NbNi2Te2Se [P-1, #2], neutral Ni on the Se site (Ni_Se), 36-site supercell, all Δμ = 0 relative to the elemental phases | PET-OMat-S (machine-learned potential) (remark: doubtful: it includes the strain energy of another functional's geometry) | formation energy: 2.72 eV
Ga4AsSb3 [Cm, #8], neutral native Sb interstitial (Sb_i), 32-site supercell, all Δμ = 0 relative to the elemental phases | HSE06 (remark: doubtful: it includes the strain energy of another functional's geometry) | formation energy: 3.67 eV
Sc4C2SbTe [P-6m2], neutral Sb-on-Sc antisite (site 2 of 2), 32-atom cell, from the pure elements | MS-PBEl (remark: doubtful: it includes the strain energy of another functional's geometry) | formation energy: 3.40 eV
Ga4Al2P3As3 [Pm], neutral Ga-on-As antisite (site 2 of 3), 24-atom cell, from the pure elements | PET-OMAD-S (machine-learned potential) | formation energy: 1.91 eV
SrUSe2O8 [P-1, #2], neutral missing O atom (v_O) (site 8 of 8), 24-site supercell, all Δμ = 0 relative to the elemental phases | HSE06 (remark: doubtful: it includes the strain energy of another functional's geometry) | formation energy: 2.67 eV
Zr5Ga2Sb [Fmmm, #69], neutral native Ga interstitial (Ga_i), 32-site supercell, all Δμ = 0 relative to the elemental phases | MACE-MPA-0 (machine-learned potential) | formation energy: 1.49 eV
In2GaAlP4 [Pc], neutral In-on-Al antisite, 32-atom cell, from the pure elements | PBEsol+D3(BJ) (remark: doubtful: it includes the strain energy of another functional's geometry) | formation energy: 0.54 eV
Mg2NiO3 [P-3m1, #164], neutral missing O atom (v_O) (next to 3 Mg and 3 Ni), 54-site supercell, all Δμ = 0 relative to the elemental phases | r2SCAN+rVV10 | formation energy: 5.92 eV
O2I [P21/c], neutral O vacancy (site 4 of 4), 24-atom cell, O-rich | SevenNet-l3i5+D3(BJ) (machine-learned potential) | formation energy: 1.25 eV
GeSi2 [I41/amd, #141], neutral missing Ge atom (v_Ge), 30-atom supercell, Ge-rich conditions | LDA (remark: doubtful: it includes the strain energy of another functional's geometry) | formation energy: 3.68 eV
Ga2SeS, neutral S on the Ga site (S_Ga) (next to 1 Ga, 2 S and 1 Se) in a sheet, 32-site supercell, all Δμ = 0 relative to the elemental phases | LDA (remark: doubtful: it includes the strain energy of another functional's geometry) | formation energy: 2.70 eV
Ag2HgGeS2Te2 [Fmm2, #42], neutral missing Hg atom (v_Hg), 32-site supercell, all Δμ = 0 relative to the elemental phases | r2SCAN | formation energy: 0.84 eV
FeIr2 [C2/c, #15], neutral C in an interstitial position (C_i), 48-atom supercell, Fe-rich conditions | PET-OMat-S (machine-learned potential) | formation energy: 1.55 eV
Ti2WIn [P4/mmm, #123], neutral missing W atom (v_W), 32-site supercell, all Δμ = 0 relative to the elemental phases | PET-OMat-S (machine-learned potential) | formation energy: 1.96 eV
NaBa4CuC2O10 [I-42m, #121], neutral native O interstitial (O_i), 36-site supercell, all Δμ = 0 relative to the elemental phases | PBEsol | formation energy: 0.93 eV
Nb2RhAl3 [P63/mmc, #194], neutral missing Rh atom (v_Rh), 36-site supercell, all Δμ = 0 relative to the elemental phases | AM05 (remark: doubtful: it includes the strain energy of another functional's geometry) | formation energy: 3.24 eV
Sc8N5 [R-3m, #166], neutral missing Sc atom (v_Sc) (site 3 of 4), 52-atom supercell, Sc-rich conditions | PBEsol | formation energy: 5.65 eV
BaScAsO5 [C2/c, #15], neutral missing O atom (v_O) (site 2 of 3), 32-site supercell, all Δμ = 0 relative to the elemental phases | r2SCAN+D3(BJ)-ATM | formation energy: 3.13 eV
TaVMn2Ir2Al2 [P-4m2, #115], neutral Al on the Mn site (Al_Mn), 32-site supercell, all Δμ = 0 relative to the elemental phases | PBEsol | formation energy: 1.08 eV
PdNiIn4 [Fmmm], neutral Ni interstitial, 24-atom cell, from the pure elements | r2SCAN | formation energy: 0.22 eV
In2Ga2PAs3 [Pm, #6], neutral P on the In site (P_In) (site 2 of 4), 32-site supercell, all Δμ = 0 relative to the elemental phases | LDA (remark: doubtful: it includes the strain energy of another functional's geometry) | formation energy: 1.87 eV
FeTeSe [P2/m, #10], neutral He in an interstitial position (He_i), 24-site supercell, all Δμ = 0 relative to the elemental phases | r2SCAN | formation energy: 2.04 eV
ScZrRu2 [Fm-3m], neutral Ru-on-Zr antisite, 32-atom cell, from the pure elements | HSE06 (remark: doubtful: it includes the strain energy of another functional's geometry) | formation energy: 2.97 eV
Dion–Jacobson CsBiNb2O7, neutral missing Cs atom (v_Cs), 44-site supercell, all Δμ = 0 relative to the elemental phases | MACE-MPA-0 (machine-learned potential) | formation energy: 3.24 eV
CuMnZrS4 [Imma], neutral Zr vacancy, 28-atom cell, from the pure elements | PBEsol | formation energy: 5.58 eV
InGaAs2 [Pmc21, #26], neutral As on the Ga site (As_Ga), 32-site supercell, all Δμ = 0 relative to the elemental phases | MACE-MPA-0 (machine-learned potential) | formation energy: 1.50 eV
MnRuFeAl [R3m, #160], neutral missing Fe atom (v_Fe), 32-site supercell, all Δμ = 0 relative to the elemental phases | MACE-MPA-0 (machine-learned potential) | formation energy: 1.12 eV
Y4ZnSe3 [Pm-3m, #221], neutral native Se interstitial (Se_i), 32-site supercell, all Δμ = 0 relative to the elemental phases | rev-vdW-DF2 (remark: doubtful: it includes the strain energy of another functional's geometry) | formation energy: 0.12 eV
WMoRh2Co4 [Amm2], neutral Co-on-W antisite, 32-atom cell, from the pure elements | PBEsol | formation energy: 1.43 eV
CsRhSe2 [R3m, #160], neutral missing Se atom (v_Se) (site 1 of 2), 28-site supercell, all Δμ = 0 relative to the elemental phases | HSE06 (remark: doubtful: it includes the strain energy of another functional's geometry) | formation energy: 3.02 eV
V5Mo4 [I4/mmm, #139], neutral Mo on the vanadium site (Mo_V) (next to 4 Mo and 4 V), 27-atom supercell, Mo-rich conditions | OFR2 (remark: doubtful: it includes the strain energy of another functional's geometry) | formation energy: -0.40 eV
La9ScSn2 [P4/mmm], neutral Sn vacancy, 24-atom cell, from the pure elements | HSE06 (remark: doubtful: it includes the strain energy of another functional's geometry) | formation energy: 3.80 eV